compound; symmetry; case; theory; density of states within about 0.2 eV of the Fermi energy [states/eV per atom]
HfCoGe; Pnma; (001) surface, 14.2 Å film; vdW-DF-C09; 0.870